compound & space group & system & theory & remark & result \\
\hline
Ba$_2$GeSb$_4$S$_{10}$ & P4$_2$/mbc & substitutional Sn on the Sb site ($\mathrm{Sn_{Sb}}$), site 8h at 0.13 0.41 0, in the growth that favours it most & r2SCAN+rVV10 with HSE06 band edges & further charges may be stable & energy of defect formation with the Fermi level at the gap centre 0.31 eV \\
tetragonal LaOF & P4/nmm & Sm on La's site & r2SCAN with HSE06 band edges & - & number of unpaired spins in the 0 charge state (4f electrons not counted) 0.00; number of unpaired spins in the -1 charge state (4f electrons not counted) 1 \\